formula  system  method  remark  result
Br/Ge(100)-(2×1) with Br-Ge-Ge-Br dimers  etch step (*Ge)GeBr3 → *GeBr + GeBr2(g) (GeBr2 leaving; once the site has reacted with 2 Br2), 1.28 nm² cell  r2SCAN+rVV10  this method missed its lab check on barriers; a state is metallic, and so sensitive to the k-mesh; includes the strain of a crowded layer; other bonds change too; the group first parts from its back bond; the path was followed in a higher electronic state  activation barrier (from an intermediate) 0.70 eV
amorphous indium-zinc oxide (1:5 In:Zn)  O atom (bonded to 1 In and 3 Zn at 1.90 to 2.08 Å), defect-free, quenched sample 6  LAK on r2SCAN geometries  such values missed their lab check; a learned potential made the glass  quadrupole coupling C_Q of ¹⁷O -2.44 MHz
H_i near the a-La<sub>2</sub>O<sub>3</sub>/a-SiO<sub>2</sub> interface  4.2 Å into the amorphous SiO2 from interface 1, bonded to 1 O at charge +1, bonded to 1 Si at charge -1  TASK  one site in one model; a metastable level in HSE06; its depth differs with its charge; the same calculation in HSE06 missed its lab check  transition level above valence band of amorphous La2O3 (0/-1) 1.72 eV
the transition state of the gas-phase ligand exchange RhCl3 + SiH(CH3)3 → RhHCl2 + SiCl(CH3)3  singlet path  ωB97X-D3(BJ)  -  Rh-H Mayer bond order (additional bond between the two reactants) 0.13; total Hirshfeld charge on the first reactant's atoms -0.38 e
the reaction SiClN(C(CH3)(NCH(CH3)2))(CH(CH3)2)* → SiN(C(CH3)(NCH(CH3)2))(CH(CH3)2)* + Cl* on Co/Si-terminated CoSi2(110)  -  r2SCAN+rVV10//rev-vdW-DF2  the same calculation in rev-vdW-DF2 missed its lab check; an earlier saddle may be higher; no saddle was found on the path  energy of the proposed path's top above the adsorbed reactant 0.58 eV
gallium nitride  Ag-on-Ga substitution, charge +1, spin 3/2, about C3v symmetry, nucleus: Ga with 4 N at 1.94 to 1.95 Å, 6.1 Å from the atom with the most spin, mean of 6 alike  hybrid DFT (HSE06)  -  quadrupole coupling eQVzz/h of ⁶⁹Ga 1.41 MHz; field-gradient asymmetry η 0.62; net spin on the atom (in its Voronoi cell) 0.000 electrons; net d spin on the atom (in its PAW sphere) 0.001 electrons
amorphous gallium-zinc oxide (2:1 Ga:Zn)  O atom (neighbours Ga at 1.88 Å (which has 4 O), Ga at 1.91 Å (4 O), Ga at 1.91 Å (4 O); 2.65 Å from the defect) at interstitial H (charge -1; as H on metal; nearest metals Zn at 1.7 Å, Zn at 1.7 Å, Ga at 2.5 Å, Ga at 3.1 Å and Ga at 3.3 Å)  DFT (r2SCAN)  not checked against measurements; a learned potential made the glass; usually not the lowest form at this charge; includes a lasting rearrangement of the glass; without the cell's charged background, about 0.2 eV higher per unit of positive charge; with the core hole its sign may differ  initial-state O 1s binding-energy shift (relative to its element's mean in the defect-free film) 0.62 eV; initial-state O 1s binding-energy shift (relative to the same atom without the defect) 0.57 eV
bare monoclinic HfO2(001)  ordered monolayer of the carboxylic acid C12H24O3 (R-COOH → RCOO* + H*, R = 11-hydroxyundecyl, H* on a surface anion), 3.79 molecules per nm², 1 per cell  BEEF-vdW on rev-vdW-DF2 geometries  this kind of calculation missed its lab check; such changes were mostly too negative; the surface may rebuild to a lower form; includes a rearrangement of the surface  change in work function on coating (the step in the vacuum level, with no band bending) -1.75 eV